First-principles data

bare monoclinic HfO$_2$ ($\bar{1}$11) slab, band of the umbrella of CH3 bonded to N (mixed with the antisymmetric deformation of CH3 bonded to Si; 4 modes per cell) at the reacting site after the step SiMe2(NMe2)2 → SiMe2(NMe2)* + NMe2*, 1.3 nm² cell by PBEsol (remark: such values missed their lab check in r2SCAN+rVV10; the product may have lower forms) => ω$_{harm}$ (intensity-weighted mean) 1367 cm^-1
gaseous Ru(iPrCp)2, name: bis(isopropylcyclopentadienyl)ruthenium by G0W0@ωB97X-D3(BJ)//ωB97X-D3(BJ) (remark: not checked against measurements) => E$_B$ of occupied level 13 (numbered from the HOMO, degenerate levels grouped) 15.3 eV, E$_B$ of occupied level 14 (numbered from the HOMO, degenerate levels grouped) 16.6 eV, E$_B$ of occupied level 15 (numbered from the HOMO, degenerate levels grouped) 17.5 eV, E$_B$ of occupied level 16 (numbered from the HOMO, degenerate levels grouped) 17.8 eV, E$_B$ of occupied level 17 (numbered from the HOMO, degenerate levels grouped) 19.5 eV, E$_B$ of occupied level 18 (numbered from the HOMO, degenerate levels grouped) 22.1 eV
bare wurtzite ZnO(10$\bar{1}$0), ordered monolayer of the sulfonic acid C4H10O3S (R-SO3H → RSO3* + H*, R = butyl, H* on a surface anion), 3.98 molecules per nm², 2 per cell by rev-vdW-DF2 => tail gauche bond count 0 per cell, mean number of surface anchoring bonds 2 per molecule, average adsorbate–substrate bond length d(O–Zn) 2.09 Å
hexagonal TiRuP in P$\bar{6}$2m by PBEsol (remark: not checked against measurements; the phonons aren't converged; the lattice has imaginary phonons at 295 K in one or more functionals) => product of bulk resistivity and electron mean free path for current along a, with constant mean free path 27.7 ×10⁻¹⁶ Ω m², ρλ along the c axis at constant λ 7.02 ×10⁻¹⁶ Ω m², product of bulk resistivity and electron mean free path, averaged over current directions, with constant mean free path 14.0 ×10⁻¹⁶ Ω m²
an intermediate of the gas-phase ligand exchange MnCp2 + Al(CH3)3 → Mn(CH3)Cp + Al(CH3)2Cp, sextet, with both the old and the new bonds by ωB97X-D3(BJ) (remark: a ground state's spin is unsure) => molar entropy at 298 K and 1 bar referenced to the isolated reactants -184.5 J/(mol K)
tetragonal Ta in P4$_2$/mnm, Fe$_\text{Ta}$ center, the lowest of the inequivalent sites by RPBE on r2SCAN geometries (remark: not checked against measurements) => dissolution energy of Fe, referenced to bulk Fe -0.08 eV
wurtzite GaN in P63mc, Li on Ga's site next to O on N's site, net spin 2 μB at charge +1 and 1 μB at charge 0 by HSE06 (remark: such energies were too low in their lab check) => E$_{em}$ for electron capture at q = +1 (vertical, if radiative) 2.40 eV, E$_{abs}$ for hole photoemission to the valence band from q = +1 (vertical) 0.81 eV
otherwise H-terminated Si(111), reaction Si3H8(g) → SiH(SiH3)2* + H* (dissociative adsorption) at two neighbouring top atoms (bare Si and bare Si), 1.15 nm² cell by transition-state theory on rev-vdW-DF2//r2SCAN+rVV10 (remark: r2SCAN+rVV10 missed its lab check on barriers; a lower path may exist) => base-10 logarithm of the rate constant (s⁻¹) at 1000 °C, with the adsorbed state as the initial state 12.3
reaction Rh(C2H4)2(Cp)* → Rh(cyclo[CCHCHCHCH])(C2H4)2* + H* on Rh(211) precovered with 7.9 NH per nm², 1.78 nm² cell by rev-vdW-DF2 (remark: this method missed its lab check on clean surfaces' barriers; the clean surface was searched harder than the layer; it binds differently on the clean surface; the clean surface's value is doubtful) => E$_{TS}$(covered) − E$_{TS}$(clean), both relative to the gas phase 2.59 eV
4H-SiC in P63mc, B on C's site next to a vacancy of Si, on the hexagonal site of C and the hexagonal site of Si, net spin 0 μB at charge +1 and 1 μB at charge 0 by HISS (remark: one charge is never the lowest (negative U); the same atoms are lower as another defect; the spin is unsure; it has rearranged away from the named sites; such values missed their lab check) => FWHM at 0 K of the luminescence from hole capture by a centre of charge 0 0.41 eV
ordered Hf$_{0.5}$Zr$_{0.5}$O$_2$ in Cmmm, Cu$_\text{Hf}$ center by r2SCAN (remark: this charge state isn't settled) => Bader charge of the Cu atom in charge state +3 1.49 e, Bader charge of the Cu atom in charge state +2 1.49 e
tetragonal HfSiO$_4$ in I4$_1$/amd, (F$_\text{O}$ + Ti$_\text{Hf}$) complex, charge -1, spin 1, about Cs symmetry, nucleus: Hf with 8 O at 2.10 to 2.31 Å, 3.55 Å from the atom with the most spin by PBEsol on HSE06 geometries (remark: hardly checked against measurements for such a metal; the isotropic part lacks core polarization) => ¹⁷⁷Hf Fermi contact hyperfine interaction 9.16 MHz, ¹⁷⁷Hf anisotropic hyperfine parameter b (A∥ = a + 2b) -0.20 MHz